{"compound": "2H-MoS2", "space_group": "P63/mmc", "system": "interstitial P", "method": "r²SCAN+rVV10", "nearest-neighbour distance dNN of P (neighbour: S), charge -1 [Å]": 1.89}
{"compound": "tungstenite (S2W)", "space_group": "P6_3/mmc, no. 194", "system": "P_i defect", "method": "DD-RSH-CAM", "nearest-neighbour distance dNN of P (neighbour: S), charge 0 [Å]": 1.91, "nearest-neighbour distance dNN of P (neighbour: S), charge -1 [Å]": 1.89}